First-principles data

Within r2SCAN, an O atom (bonded to 3 Ga; 2.73 Å from the defect) at an O vacancy holding one H (charge -1; as H on metal; the missing O was bonded to 3 Ga; nearest metals Ga at 2.0 Å, Ga at 2.0 Å, Ga at 2.6 Å, Ga at 2.7 Å and Ga at 3.0 Å) in Ga2O3 with an amorphous structure (remark: such values missed their lab check; a learned potential made the glass; metals trap two of the electrons) is found to have a NQCC C_Q for ¹⁷O of 5.44 MHz and a η (EFG) of 0.35.
An O atom (bonded to 2 In and 1 Ga; 3.94 Å from the defect) at interstitial H (charge +1; as a hydroxyl; nearest metals Ga at 2.2 Å, Zn at 2.4 Å, Ga at 2.7 Å, In at 2.8 Å and In at 2.9 Å) in amorphous In-Ga-Zn oxide (In:Ga:Zn = 1:4:1) was studied in HSE06 on r2SCAN geometries (remark: such values missed their lab check; a learned potential made the glass), where its NQCC C_Q for ¹⁷O equals 6.20 MHz.
Within LAK on r2SCAN geometries, an O atom (bonded to 2 In and 1 Ga; to 3 In and 1 Ga without the defect; 1.53 Å from the defect) at interstitial H (charge +1; as a hydroxyl; nearest metals Ga at 2.3 Å, In at 2.4 Å, In at 2.6 Å, Ga at 2.7 Å and In at 2.9 Å) in a-InGaO (In:Ga = 1:2) (remark: such values missed their lab check; a learned potential made the glass) is found to have a NQCC C_Q for ¹⁷O of 3.45 MHz.
An O atom (bonded to 2 In, 1 Ga and 1 Zn; 2.82 Å from the defect) at an O vacancy with one H 2.7 Å away (charge -1; as H on metal; the missing O was bonded to 1 In and 2 Zn; the metals nearest to the vacant site are Zn at 1.2 Å, Zn at 1.8 Å, In at 2.3 Å, Ga at 2.9 Å and Ga at 2.9 Å) in amorphous InGaZnO4 was studied in r2SCAN (remark: such values missed their lab check; a learned potential made the glass; metals trap two of the electrons, and in HSE06 such forms are almost never as stable as charge +1), where its NQCC C_Q for ¹⁷O equals -1.77 MHz and its η (EFG) equals 0.28.
An O atom (bonded to 3 In and 1 Zn; 2.96 Å from the defect) at an O vacancy holding one H (charge +1; as H on metal; the missing O was bonded to 1 In and 2 Zn; nearest metals Zn at 1.8 Å, Zn at 1.9 Å, In at 2.0 Å, In at 3.2 Å and In at 3.7 Å) in a-InZnO (In:Zn = 5:1) was studied in r2SCAN (remark: such values missed their lab check; a learned potential made the glass), where its NQCC C_Q for ¹⁷O equals 1.87 MHz and its η (EFG) equals 0.17.
Within r2SCAN, an O atom (bonded to 1 In and 3 Zn at 1.93 to 2.13 Å) in a-InZnO (In:Zn = 1:3) (undefected host, quenched structure no. 5) (remark: such values missed their lab check; a learned potential made the glass) is found to have a NQCC C_Q for ¹⁷O of 1.65 MHz and a η (EFG) of 0.37.
Within LAK on r2SCAN geometries, an O atom (bonded to 4 Zn; 2.92 Å from the defect) at an O vacancy holding one H (charge -1; as H on metal; the missing O was bonded to 4 Zn; nearest metals Zn at 1.7 Å, Zn at 1.8 Å, Zn at 1.9 Å, Zn at 2.1 Å and Zn at 3.2 Å) in a-InZnO (In:Zn = 1:5) (remark: such values missed their lab check; a learned potential made the glass; it may ionize in a larger cell; metals trap two of the electrons, and in HSE06 such forms are almost never as stable as charge +1) is found to have a NQCC C_Q for ¹⁷O of -1.35 MHz.
An O atom (bonded to 3 In; 2.86 Å from the defect) at an O vacancy holding one H (charge +1; as H on metal; the missing O was bonded to 1 In and 2 Ga; nearest metals In at 1.6 Å, Ga at 1.9 Å, Ga at 3.2 Å, In at 3.2 Å and Ga at 3.3 Å) in amorphous In-Ga oxide (In:Ga = 2:1) was studied in r2SCAN (remark: such values missed their lab check; a learned potential made the glass; includes a lasting rearrangement of the glass), where its NQCC C_Q for ¹⁷O equals 4.65 MHz and its η (EFG) equals 0.33.
An O atom (bonded to 1 In, 1 Ga and 1 Zn; 3.62 Å from the defect) at an O vacancy holding one H (charge -1; as H on metal; the missing O was bonded to 1 In and 2 Zn; nearest metals Zn at 1.6 Å, Zn at 1.8 Å, In at 1.8 Å, In at 2.8 Å and Zn at 2.8 Å) in a-In–Ga–Zn–O with cation ratio In:Ga:Zn = 1:1:4 was studied in LAK on r2SCAN geometries (remark: such values missed their lab check; a learned potential made the glass; metals trap two of the electrons, and in HSE06 such forms are almost never as stable as charge +1; the sign means little, as η is near 1), where its NQCC C_Q for ¹⁷O equals 4.14 MHz.
An O atom (bonded to 2 Ga and 1 Zn at 1.86 to 1.99 Å) in a-In–Ga–Zn–O with cation ratio In:Ga:Zn = 3:2:1 (undefected host, quenched structure no. 3) was studied in r2SCAN (remark: such values missed their lab check; a learned potential made the glass), where its NQCC C_Q for ¹⁷O equals 5.66 MHz and its η (EFG) equals 0.36.
An O atom (bonded to 1 In, 1 Ga and 1 Zn; 2.85 Å from the defect) at an O vacancy (charge 0; the missing O was bonded to 2 Ga and 1 Zn; nearest metals Ga at 1.5 Å, Zn at 1.8 Å, In at 2.5 Å, Ga at 3.0 Å and Zn at 3.2 Å) in a-In–Ga–Zn–O with cation ratio In:Ga:Zn = 2:3:1 was studied in HSE06 on r2SCAN geometries (remark: such values missed their lab check; a learned potential made the glass), where its NQCC C_Q for ¹⁷O equals 6.04 MHz.
An O atom (bonded to 4 In; 3.90 Å from the defect) at an O vacancy with one H 3.3 Å away (charge -1; as H on metal; the missing O was bonded to 3 In; the metals nearest to the vacant site are In at 1.4 Å, In at 1.9 Å, In at 2.3 Å, In at 3.1 Å and In at 3.8 Å) in amorphous In2O3 was studied in HSE06 on r2SCAN geometries (remark: such values missed their lab check; a learned potential made the glass; metals trap two of the electrons, and in HSE06 such forms are almost never as stable as charge +1), where its NQCC C_Q for ¹⁷O equals 2.88 MHz.
Within r2SCAN, an O atom (bonded to 3 In at 2.09 to 2.15 Å) in a-In–Ga–Zn–O with cation ratio In:Ga:Zn = 3:1:1 (undefected host, quenched structure no. 5) (remark: such values missed their lab check; a learned potential made the glass) is found to have a NQCC C_Q for ¹⁷O of 4.72 MHz and a η (EFG) of 0.63.
An O atom (bonded to 2 Ga and 1 Zn; 3.11 Å from the defect) at interstitial H (charge -1; as a hydroxyl; nearest metals Ga at 2.4 Å, Ga at 2.5 Å, Ga at 2.6 Å, Ga at 2.8 Å and Zn at 3.0 Å) in amorphous Ga-Zn oxide (Ga:Zn = 2:1) was studied in HSE06 on r2SCAN geometries (remark: such values missed their lab check; a learned potential made the glass; metals trap two of the electrons; includes a lasting rearrangement of the glass), where its NQCC C_Q for ¹⁷O equals 5.36 MHz.
Within LAK on r2SCAN geometries, an O atom (bonded to 4 In; 2.86 Å from the defect) at an O vacancy holding two H (charge 0; as two H on metals; the missing O was bonded to 3 In and 1 Zn; nearest metals Zn at 1.9 Å, In at 2.1 Å, In at 2.2 Å, In at 2.8 Å and In at 3.0 Å) in a-InZnO (In:Zn = 1:1) (remark: such values missed their lab check; a learned potential made the glass) is found to have a NQCC C_Q for ¹⁷O of -1.26 MHz.
An O atom (bonded to 2 Ga and 1 Zn at 1.79 to 2.09 Å) in a-GaZnO (Ga:Zn = 5:1) (undefected host, quenched structure no. 6) was studied in HSE06 on r2SCAN geometries (remark: such values missed their lab check; a learned potential made the glass), where its NQCC C_Q for ¹⁷O equals 5.03 MHz.
Within HSE06 on r2SCAN geometries, an O atom (bonded to 1 Ga and 2 Zn; 2.54 Å from the defect) at interstitial H (charge -1; as H on metal; nearest metals Zn at 1.7 Å, Zn at 1.8 Å, Zn at 2.3 Å, Zn at 2.4 Å and Zn at 2.7 Å) in a-GaZnO (Ga:Zn = 1:1) (remark: such values missed their lab check; a learned potential made the glass; usually not the lowest form at this charge; includes a lasting rearrangement of the glass) is found to have a NQCC C_Q for ¹⁷O of -4.72 MHz.
Within LAK on r2SCAN geometries, an O atom (of a hydroxyl; neighbours Zn at 1.99 Å (which has 5 O), In at 2.25 Å (6 O), In at 2.33 Å (5 O); H at 0.988 Å; 0.99 Å from the defect) at interstitial H (charge +1; as a hydroxyl; nearest metals Zn at 2.5 Å, In at 2.8 Å, In at 2.9 Å, In at 2.9 Å and In at 3.0 Å) in amorphous In-Ga-Zn oxide (In:Ga:Zn = 10:1:1) (remark: such values missed their lab check; a learned potential made the glass) is found to have a NQCC C_Q for ¹⁷O of -6.12 MHz and a η (EFG) of 0.09.
Within r2SCAN, an O atom (bonded to 2 In and 1 Ga; 3.49 Å from the defect) at interstitial H (charge -1; as a hydroxyl; nearest metals Ga at 2.4 Å, In at 2.6 Å, Ga at 2.7 Å, Ga at 2.9 Å and Ga at 2.9 Å) in a-InGaO (In:Ga = 1:5) (remark: such values missed their lab check; a learned potential made the glass; metals trap two of the electrons, and in HSE06 such forms are almost never as stable as charge +1) is found to have a NQCC C_Q for ¹⁷O of 3.67 MHz and a η (EFG) of 0.88.
An O atom (bonded to 2 In and 1 Ga; 3.20 Å from the defect) at interstitial H (charge +1; as a hydroxyl; nearest metals In at 2.6 Å, In at 2.6 Å, In at 3.0 Å, In at 3.4 Å and In at 3.4 Å) in a-InGaO (In:Ga = 1:1) was studied in LAK on r2SCAN geometries (remark: such values missed their lab check; a learned potential made the glass), where its NQCC C_Q for ¹⁷O equals 4.98 MHz.
An O atom (bonded to 2 In and 2 Zn; 2.77 Å from the defect) at an O vacancy (charge +2; the missing O was bonded to 2 In, 1 Ga and 1 Zn; nearest metals In at 2.3 Å, Zn at 2.5 Å, Ga at 2.8 Å, In at 2.8 Å and Ga at 3.0 Å) in a-In–Ga–Zn–O with cation ratio In:Ga:Zn = 1:1:2 was studied in LAK on r2SCAN geometries (remark: such values missed their lab check; a learned potential made the glass), where its NQCC C_Q for ¹⁷O equals 1.57 MHz.
Within HSE06 on r2SCAN geometries, an O atom (bonded to 1 Ga and 2 Zn; to 1 In, 1 Ga and 2 Zn without the defect; 3.47 Å from the defect) at interstitial H (charge -1; as a hydroxyl; nearest metals In at 2.5 Å, Zn at 2.6 Å, In at 2.7 Å, In at 2.7 Å and Zn at 2.8 Å) in a-In–Ga–Zn–O with cation ratio In:Ga:Zn = 1:2:1 (remark: such values missed their lab check; a learned potential made the glass; it may ionize in a larger cell; metals trap two of the electrons, and in HSE06 such forms are almost never as stable as charge +1; includes a lasting rearrangement of the glass) is found to have a NQCC C_Q for ¹⁷O of -4.87 MHz.
An O atom (bonded to 4 In; 3.51 Å from the defect) at an O vacancy (charge +2; the missing O was bonded to 4 In; nearest metals In at 2.5 Å, In at 2.6 Å, In at 2.7 Å, In at 2.8 Å and Ga at 2.9 Å) in a-InGaO (In:Ga = 3:1) was studied in LAK on r2SCAN geometries (remark: such values missed their lab check; a learned potential made the glass; the sign means little, as η is near 1), where its NQCC C_Q for ¹⁷O equals 3.11 MHz.
An O atom (bonded to 4 Zn at 1.95 to 2.02 Å) in amorphous In-Zn oxide (In:Zn = 1:2) (defect-free, quenched sample 3) was studied in r2SCAN (remark: such values missed their lab check; a learned potential made the glass), where its NQCC C_Q for ¹⁷O equals 2.59 MHz and its η (EFG) equals 0.74.
Within HSE06 on r2SCAN geometries, an O atom (bonded to 4 In at 2.10 to 2.26 Å) in a-InZnO (In:Zn = 2:1) (undefected host, quenched structure no. 3) (remark: such values missed their lab check; a learned potential made the glass) is found to have a NQCC C_Q for ¹⁷O of -1.83 MHz.
Within LAK on r2SCAN geometries, an O atom (bonded to 2 Ga and 1 Zn; to 2 Ga and 2 Zn without the defect; 2.46 Å from the defect) at an O vacancy (charge +2; the missing O was bonded to 2 Ga and 2 Zn; nearest metals Zn at 2.1 Å, Ga at 2.5 Å, Ga at 2.6 Å, Ga at 2.6 Å and Zn at 2.7 Å) in a-GaZnO (Ga:Zn = 1:2) (remark: such values missed their lab check; a learned potential made the glass) is found to have a NQCC C_Q for ¹⁷O of 4.56 MHz.